First-principles data

Q: What does LDA (VWN) give for CoNi3H4 (Pm-3m) (remark: doubtful: it includes the strain energy of another functional's geometry)?
A: The mixing energy relative to NiH and CoH in the Fm-3m structure is 28.76 meV atom⁻¹.